Au4Sn2Bi3 in C2/m, no. 12, (100)-oriented surface, d_slab = 11.8 Å
functional: hybrid DFT (HSE06)
calculated band gap: 0.00 eV

WCr in Pm-3m, (110) surface, 8.5 Å film
functional: DFT-PBEsol
density of states within about 0.2 eV of the Fermi level: 1.024 states/eV per atom

SnGe2Si3N8 in R3m, no. 160
functional: CAM-B3LYP+SOC
calculated widest gap near the Fermi level: 6.912 eV
calculated gap between filled and empty levels: 6.912 eV

InGaPSb in Cm, no. 8, (010)-oriented surface, d_slab = 10.6 Å
functional: PBEsol+D3
electron affinity: 3.99 eV

Zr2Ni4ZnAl in P-3m1, no. 164, (10-10)-oriented surface, d_slab = 7.0 Å
functional: DFT (r2SCAN)
work function: 3.77 eV

ScGa4Al3N8 in Cm, no. 8, v_Al^0 (site 1 of 3), 32-atom cell, chemical potentials of the pure elements
functional: DFT (LDA)
remark: doubtful: it includes the strain energy of another functional's geometry
formation energy: 8.52 eV

LaAuIn5 in P4/mmm, no. 123, Pb_In (12-fold site), sublattice concentration 1/20
functional: DFT-PBEsol
density of states within about 0.4 eV of the Fermi level: 0.454 states/eV per atom

K3NbSe2Te2 in Fmm2, no. 42, v_Nb^0, 32-atom host supercell
functional: hybrid DFT (HSE06)
calculated widest gap near the Fermi level: 0.943 eV
calculated gap between filled and empty levels: 0.943 eV
net spin moment of the cell: 1 μB
largest spin moment on one atom: 0.246 μB

Ti2VO6 in Pnnm, no. 58
functional: optB88-vdW
net magnetic moment: 0.11 μB per atom

SrGa2Al in Pnma, no. 62, (110)-oriented surface, d_slab = 9.1 Å
functional: DFT (r2SCAN)
surface energy: 0.94 J/m²

Ba2SrPd9 in C2/m, no. 12
functional: DFT (r2SCAN)
density of states within about 0.4 eV of the Fermi level: 0.640 states/eV per atom

Sc8As3PTe3 in R-3m, neutral Sc vacancy (5-fold site), 30-atom cell, from the pure elements
functional: DFT (r2SCAN)
formation energy: 2.19 eV